First-principles data

LAK on r2SCAN geometries gives an O atom (bonded to 1 Ga and 3 Zn; 3.66 Å from the defect) at interstitial H (charge -1; as H on metal; nearest metals Ga at 1.6 Å, Ga at 2.7 Å, Zn at 2.8 Å, Zn at 3.0 Å and Ga at 3.0 Å) in amorphous Ga-Zn mixed oxide with a molar Ga-to-Zn ratio of 2:1 (remark: such values missed their lab check; a learned potential made the glass; usually not the lowest form at this charge; includes a lasting rearrangement of the glass) a NQCC C_Q for ¹⁷O of -2.17 MHz.
HSE06 on r2SCAN geometries gives an O atom (bonded to 1 In and 2 Ga; 3.40 Å from the defect) at an O vacancy holding one H (charge -1; as H on metal; the missing O was bonded to 1 In and 2 Ga; nearest metals Ga at 1.6 Å, In at 1.7 Å, Ga at 2.1 Å, Ga at 3.2 Å and Ga at 3.8 Å) in amorphous In-Ga mixed oxide with a molar In-to-Ga ratio of 1:2 (remark: such values missed their lab check; a learned potential made the glass; metals trap two of the electrons, and in HSE06 such forms are almost never as stable as charge +1) a NQCC C_Q for ¹⁷O of 4.92 MHz.
HSE06 on r2SCAN geometries gives an O atom (bonded to 2 Ga and 1 Zn at 1.84 to 1.97 Å) in amorphous Ga-Zn mixed oxide with a molar Ga-to-Zn ratio of 1:1 (melt-quench model no. 7, without defects) (remark: such values missed their lab check; a learned potential made the glass) a NQCC C_Q for ¹⁷O of 4.69 MHz.
LAK on r2SCAN geometries gives an O atom (bonded to 2 In and 1 Ga; to 2 In, 1 Ga and 1 Zn without the defect; 2.51 Å from the defect) at an O vacancy (charge +2; the missing O was bonded to 4 In; nearest metals In at 2.3 Å, In at 2.5 Å, In at 2.6 Å, Zn at 3.2 Å and In at 3.4 Å) in amorphous multicomponent oxide with In, Ga and Zn cations in a mole ratio of 4:2:3 (remark: such values missed their lab check; a learned potential made the glass) a NQCC C_Q for ¹⁷O of 4.64 MHz.
LAK on r2SCAN geometries predicts that an O atom (bonded to 2 Ga; to 3 Ga without the defect; 2.46 Å from the defect) at an O vacancy holding one H (charge -1; as H on metal; the missing O was bonded to 3 Ga; nearest metals Ga at 1.7 Å, Ga at 1.8 Å, Ga at 2.2 Å, In at 3.2 Å and Ga at 3.4 Å) in amorphous In-Ga mixed oxide with a molar In-to-Ga ratio of 1:5 (remark: such values missed their lab check; a learned potential made the glass; metals trap two of the electrons, and in HSE06 such forms are almost never as stable as charge +1) has a NQCC C_Q for ¹⁷O of -4.69 MHz.
LAK on r2SCAN geometries gives an O atom (bonded to 2 In and 1 Ga; 2.51 Å from the defect) at an O vacancy (charge 0; the missing O was bonded to 1 In and 2 Ga; nearest metals Ga at 1.5 Å, Ga at 1.7 Å, In at 2.3 Å, In at 3.5 Å and In at 3.6 Å) in amorphous In-Ga oxide (In:Ga = 1:1) (remark: such values missed their lab check; a learned potential made the glass) a NQCC C_Q for ¹⁷O of 5.26 MHz.
HSE06 on r2SCAN geometries predicts that an O atom (bonded to 1 Ga and 2 Zn; 3.77 Å from the defect) at an O vacancy holding one H (charge -1; as H on metal; the missing O was bonded to 1 Ga and 3 Zn; nearest metals Ga at 1.6 Å, Zn at 1.8 Å, Zn at 2.1 Å, Zn at 2.7 Å and Ga at 3.2 Å) in amorphous Ga-Zn mixed oxide with a molar Ga-to-Zn ratio of 1:5 (remark: such values missed their lab check; a learned potential made the glass; metals trap two of the electrons, and in HSE06 such forms are almost never as stable as charge +1) has a NQCC C_Q for ¹⁷O of 4.94 MHz.
r²SCAN gives an O atom (bonded to 3 In and 1 Zn; 1.73 Å from the defect) at interstitial H (charge -1; as a hydroxyl; nearest metals In at 2.5 Å, In at 2.5 Å, Zn at 2.5 Å, In at 2.6 Å and In at 2.7 Å) in amorphous multicomponent oxide with In, Ga and Zn cations in a mole ratio of 5:1:3 (remark: such values missed their lab check; a learned potential made the glass; it may ionize in a larger cell; metals trap two of the electrons, and in HSE06 such forms are almost never as stable as charge +1; includes a lasting rearrangement of the glass) a NQCC C_Q for ¹⁷O of 3.24 MHz and a quadrupolar asymmetry parameter η_Q of 0.88.
HSE06 on r2SCAN geometries gives an O atom (bonded to 3 Ga; 2.79 Å from the defect) at an O vacancy holding one H (charge +1; as H on metal; the missing O was bonded to 3 Ga; nearest metals Ga at 1.9 Å, Ga at 2.0 Å, Ga at 2.1 Å, Ga at 3.0 Å and Ga at 3.5 Å) in amorphous Ga-Zn oxide (Ga:Zn = 5:1) (remark: such values missed their lab check; a learned potential made the glass) a NQCC C_Q for ¹⁷O of 5.65 MHz.
HSE06 on r2SCAN geometries gives an O atom (bonded to 1 In, 2 Ga and 1 Zn; 3.53 Å from the defect) at an O vacancy (charge 0; the missing O was bonded to 1 In, 1 Ga and 2 Zn; nearest metals Zn at 1.6 Å, Zn at 1.6 Å, In at 2.0 Å, Ga at 2.3 Å and Zn at 3.3 Å) in amorphous multicomponent oxide with In, Ga and Zn cations in a mole ratio of 2:1:3 (remark: such values missed their lab check; a learned potential made the glass; the sign means little, as η is near 1) a NQCC C_Q for ¹⁷O of 2.27 MHz.
HSE06 on r2SCAN geometries predicts that an O atom (bonded to 3 Zn at 1.84 to 1.93 Å) in amorphous multicomponent oxide with In, Ga and Zn cations in a mole ratio of 1:3:6 (melt-quench model no. 8, without defects) (remark: such values missed their lab check; a learned potential made the glass) has a NQCC C_Q for ¹⁷O of 3.64 MHz.
LAK on r2SCAN geometries gives an O atom (bonded to 4 Zn; 2.62 Å from the defect) at interstitial H (charge -1; as H on metal; nearest metals Zn at 1.7 Å, In at 1.9 Å, Zn at 2.2 Å, Zn at 3.3 Å and Zn at 3.3 Å) in amorphous multicomponent oxide with In, Ga and Zn cations in a mole ratio of 5:1:6 (remark: such values missed their lab check; a learned potential made the glass; usually not the lowest form at this charge) a NQCC C_Q for ¹⁷O of 1.01 MHz.
LAK on r2SCAN geometries predicts that an O atom (bonded to 1 Ga and 3 Zn; 3.41 Å from the defect) at interstitial H (charge -1; as a hydroxyl; nearest metals Zn at 2.5 Å, Ga at 2.5 Å, Zn at 2.6 Å, Ga at 2.7 Å and Zn at 2.8 Å) in amorphous multicomponent oxide with In, Ga and Zn cations in a mole ratio of 1:1:2 (remark: such values missed their lab check; a learned potential made the glass; metals trap two of the electrons, and in HSE06 such forms are almost never as stable as charge +1; includes a lasting rearrangement of the glass) has a NQCC C_Q for ¹⁷O of 2.85 MHz.
HSE06 on r2SCAN geometries gives an O atom (bonded to 1 In, 2 Ga and 1 Zn at 1.86 to 2.45 Å) in amorphous In-Ga-Zn oxide (In:Ga:Zn = 1:3:2) (defect-free, quenched sample 8) (remark: such values missed their lab check; a learned potential made the glass; the sign means little, as η is near 1) a NQCC C_Q for ¹⁷O of -2.18 MHz.
HSE06 on r2SCAN geometries predicts that an O atom (bonded to 3 Ga at 1.86 to 1.91 Å) in amorphous Ga-Zn oxide (Ga:Zn = 1:2) (defect-free, quenched sample 4) (remark: such values missed their lab check; a learned potential made the glass) has a NQCC C_Q for ¹⁷O of 6.21 MHz.
LAK on r2SCAN geometries predicts that an O atom (bonded to 2 In, 1 Ga and 1 Zn; 2.52 Å from the defect) at an O vacancy holding one H (charge -1; as H on metal; the missing O was bonded to 1 In, 2 Ga and 1 Zn; nearest metals Ga at 1.8 Å, In at 1.9 Å, Ga at 2.3 Å, Zn at 2.3 Å and Ga at 3.5 Å) in amorphous multicomponent oxide with In, Ga and Zn cations in a mole ratio of 3:2:1 (remark: such values missed their lab check; a learned potential made the glass; metals trap two of the electrons, and in HSE06 such forms are almost never as stable as charge +1) has a NQCC C_Q for ¹⁷O of 2.18 MHz.